Computed values

Within r2SCAN meta-GGA, BaCa2LaIr (space group P4/mmm) is found to have a density of states within about 0.2 eV of the Fermi energy of 0.760 states/eV per atom, an isotropically averaged Drude plasma energy of 2.791 eV, an intraband plasma frequency ω$_p$ (E ∥ ab) of 2.806 eV, an intraband plasma energy for polarisation parallel to the c axis of 2.762 eV, a ρ × λ (directional average) of 23.94 10⁻¹⁶ Ω m² and an ab-plane ρ × λ of 23.53 10⁻¹⁶ Ω m².

Within HSE06 hybrid DFT, LuCoBN (space group P4/nmm) is found to have a density of states within about 0.2 eV of the Fermi energy of 0.103 states/eV per atom, a Hill-averaged shear modulus G$_H$ of 126.3 GPa, a VRH Young's modulus of 318.4 GPa, a c$_{11}$ of 351.9 GPa, a c$_{12}$ of 147.5 GPa and a c$_{13}$ of 151.6 GPa.

Within DFT (PBEsol), NbRu$_2$Cu (space group Fm$\bar{3}$m) is found to have a density of states within about 0.2 eV of the Fermi energy of 1.136 states/eV per atom, an average electron speed at the Fermi level of 3.330 10⁵ m/s, a Hill-averaged shear modulus G$_H$ of 67.50 GPa, a VRH Young's modulus of 185.7 GPa, a c$_{11}$ of 283.1 GPa and a c$_{12}$ of 232.5 GPa.

Within DFT (PBEsol), CaNiGeH (space group P4/nmm) is found to have a density of states within about 0.2 eV of the Fermi energy of 0.361 states/eV per atom.

ScPdCuGe$_2$ (space group I$\bar{4}$m2) ((001) plane strained biaxially by -2.4%) was studied in DFT (PBEsol), where its density of states within about 0.2 eV of the Fermi energy equals 0.379 states/eV per atom, its strain energy equals 9.221 meV/atom and its average in-plane stress (σ$_{xx}$ + σ$_{yy}$)/2 (tensile > 0) equals -3.943 GPa.

Within vdW-DF2, Pd$_8$Te (space group I4/mmm) (+2% strain applied along the [001] axis) is found to have a density of states within about 0.2 eV of the Fermi energy of 1.012 states/eV per atom.

Within PBEsol+SOC, In$_3$NAs$_2$ (space group P3m1) is found to have a density of states within about 0.2 eV of the Fermi energy of 0.123 states/eV per atom.

cadmium selenide (space group Fm$\bar{3}$m) ((001) plane strained biaxially by +2%) was studied in MS-B86bl, where its density of states within about 0.2 eV of the Fermi energy equals 0.250 states/eV per atom, its average electron speed at the Fermi level equals 3.456 10⁵ m/s, its strain energy equals 5.454 meV/atom and its average in-plane stress (σ$_{xx}$ + σ$_{yy}$)/2 (tensile > 0) equals 1.999 GPa.

Within r2SCAN meta-GGA, RbMoTeO$_6$ (space group P312) (ε = +1% along [0001], all other strain components zero) is found to have a density of states within about 0.2 eV of the Fermi energy of 0.207 states/eV per atom.

NbMoRuC (space group P-6m2) was studied in DFT (PBEsol), where its density of states within about 0.2 eV of the Fermi energy equals 0.590 states/eV per atom, its Hill-averaged shear modulus G$_H$ equals 118.6 GPa, its VRH Young's modulus equals 311.3 GPa, its c$_{11}$ equals 465.9 GPa, its c$_{12}$ equals 162.4 GPa and its c$_{13}$ equals 185.9 GPa.

Within WC, ordered W$_{0.5}$Mo$_{1.5}$Nb (space group P4/mmm) is found to have a density of states within about 0.2 eV of the Fermi energy of 0.533 states/eV per atom.

SnWMoSe$_6$ (space group Cm) (lattice fixed to that of SnWMoS$_6$) was studied in DFT-LDA, where its density of states within about 0.2 eV of the Fermi energy equals 0.223 states/eV per atom.

Within WC, HfNbZn$_2$ (space group Fm$\bar{3}$m) is found to have a density of states within about 0.2 eV of the Fermi energy of 1.045 states/eV per atom and an average electron speed at the Fermi level of 2.472 10⁵ m/s.

YAgGa2Al (space group I-4m2) was studied in PBEsol+U, where its density of states within about 0.2 eV of the Fermi energy equals 0.209 states/eV per atom.

SrAu$_3$ (space group R$\bar{3}$m) (lattice fixed to that of SrZn$_3$) was studied in HSE06 hybrid DFT, where its density of states within about 0.2 eV of the Fermi energy equals 0.206 states/eV per atom and its average electron speed at the Fermi level equals 9.599 10⁵ m/s.

Ti2RuSi2 (space group Immm) (+1.6% biaxial strain in the (001) plane, other dimensions held) was studied in TM, where its density of states within about 0.2 eV of the Fermi energy equals 0.704 states/eV per atom, its strain energy equals 10.90 meV/atom and its average in-plane stress (σ$_{xx}$ + σ$_{yy}$)/2 (tensile > 0) equals 7.678 GPa.

ordered W$_{2.5}$Mo$_{0.5}$Si (space group P$\bar{4}$m2) was studied in HSE06 hybrid DFT, where its density of states within about 0.2 eV of the Fermi energy equals 0.324 states/eV per atom.

V$_2$Rh (space group Fd$\bar{3}$m) was studied in HSE06 hybrid DFT, where its density of states within about 0.2 eV of the Fermi energy equals 0.436 states/eV per atom, its Hill-averaged shear modulus G$_H$ equals 85.51 GPa, its VRH Young's modulus equals 228.8 GPa, its c$_{11}$ equals 304.2 GPa, its c$_{12}$ equals 200.3 GPa and its c$_{44}$ equals 119.4 GPa.

Within BEEF-vdW, NbWVC$_3$ (space group Cm) is found to have a density of states within about 0.2 eV of the Fermi energy of 0.637 states/eV per atom.

CuNiO$_2$ (space group C2/m) was studied in DFT (PBEsol), where its density of states within about 0.2 eV of the Fermi energy equals 0.312 states/eV per atom, its average electron speed at the Fermi level equals 2.468 10⁵ m/s, its spin polarization around the Fermi energy equals 82.99 % and its highest spin moment of any atom equals 1.097 Bohr magnetons.

B19 MoRh (+1.2% strain applied along the [010] axis) was studied in DFT (PBEsol), where its density of states within about 0.2 eV of the Fermi energy equals 0.777 states/eV per atom, its average electron speed at the Fermi level equals 5.090 10⁵ m/s, its strain energy equals 3.092 meV/atom and its uniaxial stress σ (positive in tension) equals 5.551 GPa.

L10 AuCu (space group P4/mmm) was studied in HSE06 hybrid DFT, where its density of states within about 0.2 eV of the Fermi energy equals 0.217 states/eV per atom and its average electron speed at the Fermi level equals 11.69 10⁵ m/s.

niobium germanium carbide MAX phase (lattice fixed to that of Nb$_2$AuC) was studied in MS-PBEl, where its density of states within about 0.2 eV of the Fermi energy equals 0.476 states/eV per atom.

Rh4GaAl3 (space group P4/mmm) was studied in SCAN, where its density of states within about 0.2 eV of the Fermi energy equals 0.282 states/eV per atom.